Simulation summary

* reduced-density amorphous InGaZnO4 (ρ = 4.75 g cm⁻³), O atom (neighbours Ga at 1.96 Å (which has 5 O), In at 2.07 Å (5 O), In at 2.12 Å (4 O); H at 2.26 Å; 2.26 Å from the defect) at interstitial H (charge 0; as H on metal; nearest metals Zn at 1.8 Å, Zn at 1.8 Å, In at 2.7 Å, Ga at 2.9 Å and In at 3.1 Å): HSE06 on r²SCAN geometries (remark: a learned potential made the glass; the structure isn't a minimum in HSE06; this form is never the stable one in HSE06) integrated s spin density within the atom's PAW sphere 0.005 electrons, atomic p spin population (PAW sphere) 0.106 electrons